formula & space group & functional & result \\
\hline
NbRu$_{5}$Si$_{4}$ & P4/mmm & r²SCAN & niobium 4d density of states at the Fermi energy per eV per niobium atom 1.06; ruthenium 4d density of states at the Fermi energy per eV per ruthenium atom 0.31; silicon 3p density of states at the Fermi energy per eV per silicon atom 0.088 \\
Y$_{6}$Ge$_{3}$AsS$_{2}$ & C2/m & r²SCAN & yttrium 4d density of states at the Fermi energy per eV per yttrium atom 0.35; germanium 4s density of states at the Fermi energy per eV per germanium atom 0.001; germanium 4p density of states at the Fermi energy per eV per germanium atom 0.68; arsenic 4s density of states at the Fermi energy per eV per arsenic atom 0.003; arsenic 4p density of states at the Fermi energy per eV per arsenic atom 0.14; sulfur 3p density of states at the Fermi energy per eV per sulfur atom 0.044 \\
Sc$_{2}$Co$_{3}$Ir & R-3m & r²SCAN & scandium 3d density of states at the Fermi energy per eV per scandium atom 0.35; cobalt 3d density of states at the Fermi energy per eV per cobalt atom 0.84; iridium 5d density of states at the Fermi energy per eV per iridium atom 0.58 \\
HfZr$_{2}$Ni$_{2}$Pt$_{2}$As$_{4}$ & Pm & r²SCAN & hafnium 5d density of states at the Fermi energy per eV per hafnium atom 0.30; zirconium 4d density of states at the Fermi energy per eV per zirconium atom 0.42; nickel 3d density of states at the Fermi energy per eV per nickel atom 0.38; platinum 5d density of states at the Fermi energy per eV per platinum atom 0.14; arsenic 4s density of states at the Fermi energy per eV per arsenic atom 0.012; arsenic 4p density of states at the Fermi energy per eV per arsenic atom 0.12 \\
Y$_{6}$Pd$_{2}$Ag & Immm & r²SCAN & yttrium 4d density of states at the Fermi energy per eV per yttrium atom 1.12; palladium 4d density of states at the Fermi energy per eV per palladium atom 0.10; silver 4d density of states at the Fermi energy per eV per silver atom 0.082 \\
YHfB4 & P6/mmm & r²SCAN & yttrium 4d density of states at the Fermi energy per eV per yttrium atom 0.52; hafnium 5d density of states at the Fermi energy per eV per hafnium atom 0.37; boron 2p density of states at the Fermi energy per eV per boron atom 0.078 \\
GdPtAs & P63/mmc & r²SCAN & gadolinium 5d density of states at the Fermi energy per eV per gadolinium atom 0.28; gadolinium 4f density of states at the Fermi energy per eV per gadolinium atom 0.018; platinum 5d density of states at the Fermi energy per eV per platinum atom 0.087; arsenic 4s density of states at the Fermi energy per eV per arsenic atom 0.009; arsenic 4p density of states at the Fermi energy per eV per arsenic atom 0.094 \\
SrPd5P3 & Cmcm & r²SCAN & strontium 4d density of states at the Fermi energy per eV per strontium atom 0.21; palladium 4d density of states at the Fermi energy per eV per palladium atom 0.27; phosphorus 3p density of states at the Fermi energy per eV per phosphorus atom 0.40 \\
SrCo2Si2 & Fddd & r²SCAN & strontium 4d density of states at the Fermi energy per eV per strontium atom 0.25; cobalt 3d density of states at the Fermi energy per eV per cobalt atom 0.58; silicon 3p density of states at the Fermi energy per eV per silicon atom 0.25 \\
Tl$_{2}$Se & P-3m1 & r2SCAN+rVV10 & thallium 6s density of states at the Fermi energy per eV per thallium atom 0.007; thallium 6p density of states at the Fermi energy per eV per thallium atom 0.032; selenium 4p density of states at the Fermi energy per eV per selenium atom 0.011 \\
Hf3Zn2Ga2 & Immm & r²SCAN & hafnium 5d density of states at the Fermi energy per eV per hafnium atom 0.91; zinc 3d density of states at the Fermi energy per eV per zinc atom 0.018; gallium 4s density of states at the Fermi energy per eV per gallium atom 0.012; gallium 4p density of states at the Fermi energy per eV per gallium atom 0.16 \\
Mg$_{8}$Pd$_{2}$Sn & Imm2 & r²SCAN & palladium 4d density of states at the Fermi energy per eV per palladium atom 0.078; tin 5s density of states at the Fermi energy per eV per tin atom 0.034; tin 5p density of states at the Fermi energy per eV per tin atom 0.39 \\
V$_{5}$W$_{4}$Zn & P4/mmm & r²SCAN & vanadium 3d density of states at the Fermi energy per eV per vanadium atom 0.81; tungsten 5d density of states at the Fermi energy per eV per tungsten atom 0.50; zinc 3d density of states at the Fermi energy per eV per zinc atom 0.022 \\
Ba$_{3}$Au$_{5}$ & Cmcm & r²SCAN & barium 5d density of states at the Fermi energy per eV per barium atom 0.51; gold 5d density of states at the Fermi energy per eV per gold atom 0.038 \\
BaIn$_{2}$As & P4mm & r2SCAN+rVV10 & barium 5d density of states at the Fermi energy per eV per barium atom 0.22; indium 5s density of states at the Fermi energy per eV per indium atom 0.031; indium 5p density of states at the Fermi energy per eV per indium atom 0.20; arsenic 4s density of states at the Fermi energy per eV per arsenic atom 0.010; arsenic 4p density of states at the Fermi energy per eV per arsenic atom 0.14 \\
LiAc$_{2}$PdO$_{6}$ & P2$_{1}$/c & r²SCAN & palladium 4d density of states at the Fermi energy per eV per palladium atom 1.70; actinium 6d density of states at the Fermi energy per eV per actinium atom 0.11; actinium 5f density of states at the Fermi energy per eV per actinium atom 0.060; oxygen 2p density of states at the Fermi energy per eV per oxygen atom 0.69 \\
Ca2Ir & C2/m & r²SCAN & calcium 3d density of states at the Fermi energy per eV per calcium atom 0.19; iridium 5d density of states at the Fermi energy per eV per iridium atom 0.17 \\
La$_{2}$MgCoSb & P4/mmm & r2SCAN+rVV10 & lanthanum 5d density of states at the Fermi energy per eV per lanthanum atom 0.47; lanthanum 4f density of states at the Fermi energy per eV per lanthanum atom 0.098; cobalt 3d density of states at the Fermi energy per eV per cobalt atom 0.18; antimony 5s density of states at the Fermi energy per eV per antimony atom 0.014; antimony 5p density of states at the Fermi energy per eV per antimony atom 0.31 \\
YSc$_{2}$RhIn$_{3}$Ge$_{2}$ & Amm2 & r²SCAN & yttrium 4d density of states at the Fermi energy per eV per yttrium atom 0.44; scandium 3d density of states at the Fermi energy per eV per scandium atom 0.62; rhodium 4d density of states at the Fermi energy per eV per rhodium atom 0.21; indium 5s density of states at the Fermi energy per eV per indium atom 0.011; indium 5p density of states at the Fermi energy per eV per indium atom 0.14; germanium 4s density of states at the Fermi energy per eV per germanium atom 0.014 \\
TaVPt2 & Cmmm & r²SCAN & tantalum 5d density of states at the Fermi energy per eV per tantalum atom 0.64; vanadium 3d density of states at the Fermi energy per eV per vanadium atom 0.79; platinum 5d density of states at the Fermi energy per eV per platinum atom 0.23 \\
Cu$_{2}$MnCr$_{3}$S$_{8}$ & Pmna & r²SCAN & copper 3d density of states at the Fermi energy per eV per copper atom 0.42; manganese 3d density of states at the Fermi energy per eV per manganese atom 0.069; chromium 3d density of states at the Fermi energy per eV per chromium atom 0.29; sulfur 3p density of states at the Fermi energy per eV per sulfur atom 0.34 \\
Sr$_{3}$Mg$_{2}$Ga$_{9}$ & Immm & r²SCAN & strontium 4d density of states at the Fermi energy per eV per strontium atom 0.37; gallium 4s density of states at the Fermi energy per eV per gallium atom 0.071; gallium 4p density of states at the Fermi energy per eV per gallium atom 0.28 \\
VPd$_{5}$Cu$_{2}$ & Pbam & r²SCAN & vanadium 3d density of states at the Fermi energy per eV per vanadium atom 1.83; palladium 4d density of states at the Fermi energy per eV per palladium atom 0.34; copper 3d density of states at the Fermi energy per eV per copper atom 0.13 \\
Cr$_{5}$Rh$_{6}$Cu & Immm & r²SCAN & chromium 3d density of states at the Fermi energy per eV per chromium atom 0.81; rhodium 4d density of states at the Fermi energy per eV per rhodium atom 0.68; copper 3d density of states at the Fermi energy per eV per copper atom 0.24 \\